CdHfN2 (P3m1) by r²SCAN => effective mass of electrons 0.23 m_e
Cd2P4PbSn (I-4) by r²SCAN (remark: doubtful: the gap is so narrow that the bands may be inverted) => effective mass of electrons 0.03 m_e
Al2AsInP2 (P63mc) by LDA => effective mass of electrons 0.31 m_e
BiCuSe3Sn (P21/m) by r²SCAN => effective mass of electrons 0.47 m_e
Li2GeS3 (Imm2) by r²SCAN => effective mass of electrons 0.44 m_e
Br2I2K2Te (Fmmm) by r²SCAN => effective mass of electrons 0.42 m_e
Br5ClKMgSb (P1) by PBEsol (remark: doubtful) => effective mass of electrons 1.01 m_e
ordered MoSe0.5Te1.5 (Cm) by r2SCAN+rVV10 => effective mass of electrons 0.58 m_e
AcBi2KLi2 (P-3m1) by r²SCAN => effective mass of electrons 0.61 m_e
Mg2Pb3Se3Te2 (Imm2) by r²SCAN (remark: doubtful) => effective mass of electrons 0.24 m_e
ordered Cd0.75Hg0.25S (Amm2) by HSE06 => effective mass of electrons 0.14 m_e
Ag3Bi3S8Zr (R-3m) by r2SCAN+rVV10 => effective mass of electrons 0.26 m_e
Al2BaGa2O7 (P63/m) by r2SCAN-L => effective mass of electrons 0.38 m_e
Sr4SiGeO8 (Cmmm) by HSE06 => effective mass of electrons 0.41 m_e
CrISe (P21/m), isolated sheet, 2L by TM (remark: doubtful) => effective mass of electrons 0.52 m_e
Al2GeO6Si (P31m) by LDA => effective mass of electrons 0.47 m_e